Within HSE06//r2SCAN+rVV10, a rearranged configuration of a-InGaZnO₄ with surface OH after HF adsorption at 1.7 molecules/nm² (1.16 nm² cell) (remark: a rebuilt layer, which a real surface needn't reach; one patch of a glass that a learned potential made) is found to have a vacuum level shift relative to the unmodified surface, referenced to the electrostatic potential deep in the slab of 0.00 eV.